Calculated properties

Task: estimate the mBEEF result for a (11-20)-oriented TiCo2Al2 surface (space group R3m) (8.2 Å thick film) (remark: doubtful).
Answer: WF 3.72 eV

Task: estimate the LDA result for V3Mo3B4 (space group C2).
Answer: N(E) within ~0.4 eV of E_F 0.475 states/eV per atom

Task: estimate the vdW-DF-cx result for ScIr2Ga4 (space group R-3m) (remark: doubtful: it includes the strain energy of another functional's geometry).
Answer: heat of formation -0.60 eV atom⁻¹

Task: estimate the r2SCAN result for Tl2ZrBr6 (space group C2/m).
Answer: direction-averaged hole mass m_h (harmonic mean) 1.469 mₑ

Q: What does PBEsol give for Cu2In2Sb (space group C2/m)?
A: The N(E) within ~0.2 eV of E_F is 0.354 states/eV per atom, the Voigt–Reuss–Hill shear modulus is 14.65 GPa, the Young's modulus (Voigt–Reuss–Hill average) is 41.01 GPa, the ν_H is 0.400, the longitudinal sound velocity v_l (polycrystalline) is 3.342 km/s and the aggregate shear-wave velocity V_S is 1.363 km/s.

Q: What does SevenNet-l3i5 (machine-learned potential) give for CsRbO (space group R3m)?
A: The bulk modulus B_0 is 5 GPa.

Q: What does r2SCAN give for a (100) film of NbPt (about 9 Å thick, with Ta for the outermost Nb)?
A: The WF is 4.91 eV.

Task: estimate the r²SCAN+rVV10 result for a (010)-oriented Mg2GeSiO6 surface (space group P21/c) (10.1 Å thick film).
Answer: ionization potential (IP) 6.64 eV

Task: estimate the HSE12s result for a neutral In vacancy in Mg5ZnIn2 (space group C2/m) (32-atom cell).
Answer: N(E) within ~0.4 eV of E_F 0.362 states/eV per atom

Q: What does SevenNet-l3i5 (machine-learned potential) give for a neutral tantalum monovacancy (V_Ta) (6-fold site) in Ta5MoN6 (space group P31m) (36-atom supercell, elemental reference states)?
A: The E_form is 3.79 eV.

Task: estimate the r2SCAN result for a (010)-oriented InGa4As4Sb surface (space group Imm2) (8.3 Å thick film).
Answer: CBM depth below vacuum 3.88 eV

Task: estimate the PBEsol+SOC result for U2Ru2Sn (space group P4/mbm) (remark: doubtful: it includes the strain energy of another functional's geometry).
Answer: heat of formation -0.31 eV atom⁻¹

Task: estimate the r2SCAN result for a substitutional molybdenum impurity at the cobalt site (Mo_Co) in CoNiSi (space group Pnma) (Mo doping level: 25%).
Answer: N(E) within ~0.4 eV of E_F 0.516 states/eV per atom, spin polarization near the Fermi level -40.82 %, net magnetic moment of the simulation cell (spin only) 4.45 μB and highest spin moment of any atom 1.481 μB

Q: What does r2SCAN give for AuAg3 (space group Pnma)?
A: The lattice parameter a is 4.993 Å, the b-axis lattice constant is 9.518 Å and the cell parameter along the c axis is 5.839 Å.

Q: What does HSE03 give for a film, in (100) orientation, of NbPt3 (approximately 9 Å thick, with Pd on the outermost Pt sites)?
A: The N(E) within ~0.2 eV of E_F is 0.617 states/eV per atom.

Task: estimate the r2SCAN result for a substitutional zinc impurity at the cadmium site (Zn_Cd) (site 2 of 3) in Cd5HgO6 (space group C2/m) (substitution level 1/15).
Answer: ΔE_sub -0.11 eV

Q: What does PBEsol give for YScAgCu (space group F-43m)?
A: The volume per atom is 19.9 Å³ per atom.

Q: What does r2SCAN give for a neutral Zn vacancy in KZnSb (space group P-6m2) (24-atom cell, from the pure elements) (remark: doubtful)?
A: The E_form is 1.44 eV.

Q: What does HSE06 give for a neutral copper monovacancy (V_Cu) (site 4 of 4) in Cu9ZnGa2 (space group P4/mmm) (48-atom supercell, elemental reference states) (remark: doubtful: it includes the strain energy of another functional's geometry)?
A: The E_form is 0.78 eV.

Task: estimate the r²SCAN+rVV10 result for As substituting for P in Nb5Ni4P4 (space group P-1) (1 in 8).
Answer: N(E) within ~0.4 eV of E_F 0.465 states/eV per atom

Task: estimate the HSE06+D3 result for a 2D slab of WMoS3Se (space group Pmn21) (2 ML).
Answer: computed minimum direct band gap 1.915 eV

Q: What does PBEsol give for a neutral Sc-on-Al antisite (8-fold site) in Sc4MoAl3 (space group I4/mmm) (32-atom cell)?
A: The N(E) within ~0.4 eV of E_F is 0.658 states/eV per atom.

Q: What does r²SCAN+SOC give for Au3In4 (space group I-43d) (remark: doubtful)?
A: The N(E) within ~0.4 eV of E_F is 0.285 states/eV per atom.

Q: What does PET-MAD-S 1.6 (machine-learned potential) give for S substituting for Te in Sn3Te (space group P4/mmm) (1 in 8)?
A: The ΔE_sub is -0.27 eV.

Q: What does LDA give for a substitutional platinum impurity at the palladium site (Pt_Pd) (4-fold site) in palladium silicide (Pd2Si) (space group P31m) (substitution level 1/18) (remark: doubtful: it includes the strain energy of another functional's geometry)?
A: The ΔE_sub is -0.05 eV.

Task: estimate the LDA result for a (110)-oriented ordered InSe0.5S0.5 surface (space group Pmn21) (11.4 Å thick film).
Answer: computed minimum direct band gap 0.640 eV

Q: What does HSE06 give for a (110)-oriented NiZnAl4 surface (space group I41/amd) (8.2 Å thick film)?
A: The computed band gap is 0.00 eV.

Task: estimate the PBEsol result for TaNbC2 (space group P-6m2) (remark: doubtful: the k-mesh, or the interpolation on it, may be too coarse).
Answer: N(E) within ~0.4 eV of E_F 0.386 states/eV per atom

Task: estimate the PBEsol result for Na substituting for Hf in HfTi3C3N (space group R3m) (1 in 4).
Answer: N(E) within ~0.4 eV of E_F 0.188 states/eV per atom

Task: estimate the DD-RSH-CAM result for Ti substituting for Al (site 3 of 4) in Al4PAs3 (space group Pmn21) (1 in 16).
Answer: net magnetic moment of the simulation cell (spin only) 1 μB and highest spin moment of any atom 0.855 μB

Task: estimate the PBEsol result for a substitutional magnesium impurity at the scandium site (Mg_Sc) (13-fold site) in Sc3CoAu2 (space group P4/mmm) (substitution level 1/12).
Answer: N(E) within ~0.4 eV of E_F 0.704 states/eV per atom, spin polarization near the Fermi level -1.06 %, net magnetic moment of the simulation cell (spin only) 1.204 μB and highest spin moment of any atom 0.566 μB

Task: estimate the LDA result for C15 ZrCo2 (space group Fd-3m).
Answer: N(E) within ~0.4 eV of E_F 1.274 states/eV per atom